Simulation summary

InOSc3 (Pm-3m, no. 221) by r²SCAN, harmonic → lowest optical phonon at Γ (negative if imaginary) by r2SCAN 153 cm⁻¹, highest phonon at Γ without the LO shift by r2SCAN 450 cm⁻¹, lowest phonon among the waves that double the cell (negative if imaginary) by r2SCAN 102 cm⁻¹, most imaginary phonon (negative, or 0 if there is none) by r2SCAN 0 cm⁻¹, top of the phonon spectrum by r2SCAN 450 cm⁻¹, mean phonon frequency by r2SCAN 224 cm⁻¹